Simulation summary

Formula & Symmetry & System & Method & Remark & Result \\
\hline
orthorhombic zirconium hafnium nitride (ZrHfN2) & #59 & - & DFT-LDA & - & electronic density of states near the Fermi level (within about 0.2 eV) 0.311 states/eV per atom \\
W2Ru2CuAl3 & P4mm & - & r²SCAN & - & electronic density of states near the Fermi level (within about 0.2 eV) 0.619 states/eV per atom \\
tetragonal Ba-Hg-Ga-Al compound BaHgGa2Al & #119 & - & r²SCAN & - & electronic density of states near the Fermi level (within about 0.2 eV) 0.293 states/eV per atom \\
trigonal VWCN & #156 & +1.6% uniaxial strain along [11-20] & OFR2 & - & electronic density of states near the Fermi level (within about 0.2 eV) 0.201 states/eV per atom; Fermi velocity averaged over the Fermi surface 2.733 10⁵ m/s \\
tetragonal Pd-Au-Zn compound Pd3AuZn4 & #123 & - & GGA-PBEsol & - & electronic density of states near the Fermi level (within about 0.2 eV) 0.242 states/eV per atom \\
hexagonal Sc-Ir-Rh-Ga compound Sc3IrRh2Ga3 & #189 & - & MS2 & doubtful & electronic density of states near the Fermi level (within about 0.2 eV) 0.590 states/eV per atom \\
MoSi2 & P4/mmm & on the lattice of FeSi2 & MS2 & - & electronic density of states near the Fermi level (within about 0.2 eV) 0.542 states/eV per atom; Fermi velocity averaged over the Fermi surface 4.215 10⁵ m/s \\
trigonal Sn3Ge2Si3 & #156 & at 2 GPa & GGA-PBEsol & - & electronic density of states near the Fermi level (within about 0.2 eV) 0.190 states/eV per atom \\
orthorhombic cobalt palladium boride (CoPdB2) & #38 & - & rMS-RPBEl & - & electronic density of states near the Fermi level (within about 0.2 eV) 0.480 states/eV per atom; Fermi velocity averaged over the Fermi surface 3.716 10⁵ m/s \\
orthorhombic Cu2CdPbS2Te2 & #42 & at 2 GPa & r²SCAN & - & electronic density of states near the Fermi level (within about 0.2 eV) 0.262 states/eV per atom \\
orthorhombic hafnium zirconium tungsten nitride (Hf2ZrWN4) & #25 & - & BLYP & - & electronic density of states near the Fermi level (within about 0.2 eV) 0.372 states/eV per atom \\
orthorhombic Ag-Al compound Ag4Al3 & #71 & +1% biaxial strain in the (001) plane & r²SCAN & - & electronic density of states near the Fermi level (within about 0.2 eV) 0.253 states/eV per atom; elastic strain energy 1.559 meV/atom; ⟨σ_∥⟩ (tension positive) 1.551 GPa \\
tetragonal Mo-W-Al compound Mo3W2Al & #123 & - & HISS & - & electronic density of states near the Fermi level (within about 0.2 eV) 0.632 states/eV per atom \\
La2AlSi & Pmc21 & - & HSEsol+SOC & - & electronic density of states near the Fermi level (within about 0.2 eV) 0.736 states/eV per atom \\
CaNiCu & Imma & - & r²SCAN & - & electronic density of states near the Fermi level (within about 0.2 eV) 0.338 states/eV per atom; isotropically averaged Drude plasma energy 3.611 eV; (ρλ)_avg over directions 19.22 10⁻¹⁶ Ω m² \\
rock salt GaTe & #225 & +2.25% shear strain between [001] and [110] & HSE & - & electronic density of states near the Fermi level (within about 0.2 eV) 0.390 states/eV per atom; Fermi velocity averaged over the Fermi surface 11.54 10⁵ m/s; elastic strain energy -0.386 meV/atom; shearing stress -0.040 GPa \\
tetragonal Ti-Zr-Cr-Ru compound TiZrCrRu & #99 & - & rev-vdW-DF2 & - & electronic density of states near the Fermi level (within about 0.2 eV) 0.941 states/eV per atom; Fermi velocity averaged over the Fermi surface 3.339 10⁵ m/s; degree of spin polarisation around E_F -57.15 %; maximum spin magnetic moment on a single atom 1.621 μB \\
tetragonal Ir-Rh compound IrRh3 & #139 & - & r²SCAN+rVV10 & - & electronic density of states near the Fermi level (within about 0.2 eV) 1.126 states/eV per atom; Fermi velocity averaged over the Fermi surface 5.199 10⁵ m/s \\
cubic Mg-Lu-Sc-In compound MgLuScIn & #216 & on the lattice of MgLaScIn & HSE & - & electronic density of states near the Fermi level (within about 0.2 eV) 0.675 states/eV per atom; Fermi velocity averaged over the Fermi surface 3.897 10⁵ m/s \\
Zr2N & I41/amd & - & HSE & - & electronic density of states near the Fermi level (within about 0.2 eV) 0.316 states/eV per atom \\
trigonal Ta-W compound Ta5W & #164 & at 8 GPa & GGA-PBEsol & - & electronic density of states near the Fermi level (within about 0.2 eV) 1.062 states/eV per atom \\
trigonal hafnium vanadium gallium nitride (HfV3Ga2N2) & #156 & - & HSE & - & electronic density of states near the Fermi level (within about 0.2 eV) 0.436 states/eV per atom \\
tetragonal Sc-Ru-Pd compound Sc2RuPd & #123 & on the lattice of Sc2RuNi & HSE & - & electronic density of states near the Fermi level (within about 0.2 eV) 0.208 states/eV per atom \\
HfV2C2 & R-3m & - & AM05 & - & electronic density of states near the Fermi level (within about 0.2 eV) 0.420 states/eV per atom \\